## SnPtO$_{4}$, neutral Sn monovacancy in a sheet, 36-atom simulation cell
HSE results
electron affinity: 7.02 eV